Simulation summary

Formula; Symmetry; System; Functional; Remark; Result; expt.
Sc2Rh2Ga3; C2/m; (31-1) surface, ending in Rh over Sc; r2SCAN; -; workfunction 3.92 eV; -
monoclinic ZrO₂; -; hafnium–vacancy defect pair (Hf_Zr–V_O); HSE06; at or just beyond a band edge in HSE06; "transition level ε(-/2-) measured from the VBM 5.28 eV; transition level ε(-/2-) measured down from the CBM -0.07 eV"; -
Ag2Ta4O11; R-3c; Ni on Ta's site, site 6b at 0 0 0; r2SCAN with HSE06 band edges; -; "transition level ε(2-/3-) measured from the VBM 1.53 eV; transition level ε(2-/3-) measured down from the CBM 2.60 eV"; -
barium samarium osmium oxide (Ba₂SmOsO₆); Fm3̄m; (100) surface plane, top layer O, then 2 Ba, from the bulk band edges; HSE06; 4f levels left out; ionization potential (IP) 3.58 eV; -
intermetallic BaTl₂(101̄0) surface; P6₃/mmc; top layer a half-occupied layer of Ba, then Tl; r2SCAN; -; directionally averaged tensile surface stress 0.9 N/m; -
alpha-LiErO₂(001) surface; -; top layer O, then LiEr; r2SCAN; 4f levels left out; "offset of occupied surface levels above the VB edge 0.43 eV; E_CBM − ESS (lowest unoccupied surface state) 1.32 eV; directionally averaged tensile surface stress 0.7 N/m"; -
ordered Sc₀.₂₅Ga₀.₇₅N; Cm; silicon-for-gallium substitution (Si_Ga), 2a site at (0.5, 0, 0.49); HSE06; -; "transition level ε(+/0) measured from the VBM 3.36 eV; transition level ε(+/0) measured down from the CBM 0.03 eV"; -
aluminum nitride (AlN); -; lithium–magnesium defect pair (Li_Al–Mg_Al); HSE06; -; "transition level ε(2-/3-) measured from the VBM 2.71 eV; transition level ε(2-/3-) measured down from the CBM 2.89 eV"; -
intermetallic Pt₂Sn₃; P6₃/mmc; dilute Cr dopant; r2SCAN; it replaces Sn; "heat of solution ΔH_sol at the solubility limit 0.57 eV; volume change -6.3 Å³ per solute atom; μ_solute 3.7 μ_B"; -
ordered In₀.₂₅Al₀.₇₅As; P4̄3m; vanadium-for-indium substitution, in the growth limit that most favours this defect; r2SCAN with HSE06 band edges; -; "formation energy at the VBM for charge state +2 1.58 eV; formation energy at the VBM for charge state +1 1.26 eV; formation energy at the VBM for charge state 0 1.27 eV; formation energy at the VBM for charge state -1 2.97 eV; formation energy at the VBM for charge state -2 5.59 eV"; -
intermetallic La₂IrAgZn(101̄) surface; P2₁/m; top layer LaAg, then La; r2SCAN; -; E_surf 0.68 J m⁻²; -
ordered Sr₀.₅Ca₀.₅Se; P4/nmm; calcium antisite on the strontium site (Ca_Sr), in the growth limit that most favours this defect; r2SCAN+rVV10 with HSE06 band edges; -; defect formation energy with EF halfway between the VBM and CBM -0.02 eV; -
černýite (Cu₂CdSnS₄); -; -; r2SCAN; -; volume 21.2 Å³/atom; -
Cl1 Cr1 I2; C2/m; -; HSE06; -; theoretical bandgap in the monolayer limit 2.21 eV; -
Sc3InN0.75C0.25; Pm-3m; random alloy; r2SCAN; -; volume 17.9 Å³/atom; -
ruthenium aluminum silicide (Ru₃Al₂Si₃); P1̄; titanium-for-aluminum substitution (Ti_Al), 2i site at (0.42, 0.67, 0.06), under the growth conditions most favorable for the defect; r2SCAN with HSE06 band edges; further charges may be stable; "formation energy at the VBM for charge state +1 0.99 eV; formation energy at the VBM for charge state 0 1.20 eV; formation energy at the VBM for charge state -1 1.90 eV"; -
MgO; Fm-3m; Na migration by the vacancy mechanism, rock-salt, on Mg's site, paired with a vacancy of Mg, charge -3; HSE06; The guest and the vacancy have formal charges of one sign, so they may repel, and be kept together only by the definition; "3D migration energy barrier Em 1.68 eV; energy at the top of the highest solute-atom jump 1.68 eV"; -
Ba2Ni; P63mc; -; r2SCAN+rVV10; -; formation energy per atom 0.11 eV per atom; -
tantalum molybdenum oxide (Ta₂MoO₆); C2/m; (100) surface plane, top layer Mo, then O; r2SCAN; -; "offset of occupied surface levels above the VB edge 0.19 eV; directionally averaged tensile surface stress -3.6 N/m"; -
Ca1 O5 Te2; P2₁/c; self-trapped hole (STH); r2SCAN; -; "polaron self-trapping energy 0.78 eV; trap level above the valence band edge 1.91 eV; lattice distortion energy 1.13 eV; activation energy for hopping 0.78 eV"; -
Ag1 P1 S4 Zn1; Pna2₁; aluminum-for-zinc substitution (Al_Zn); r2SCAN with HSE06 band edges; further charges may be stable; FWHM at room temperature of the luminescence from hole capture by a centre of charge -1 0.45 eV; -
AgF; P63/mmc; (10-10) surface, ending in half a plane of F over Ag, from the bulk band edges; HSE06; -; ionization potential (IP) 7.21 eV; -
trigonal Te; P3121; (11-20) surface, ending in Te over 2 Te, from the bulk band edges; r2SCAN+rVV10; -; ionization potential (IP) 4.86 eV; Te (P3121): ionisation energy = 4.9 eV (sum of gap and electron affinity)
BaCaSn3; Cmce; (100) surface, ending in 2 Ca over Ba and, on the other side, ending in 2 Sn over Ba2Sn4; r2SCAN; -; "mean surface energy γ 0.69 J m⁻²; azimuthally averaged mean surface stress (tensile > 0) 0.5 N/m"; -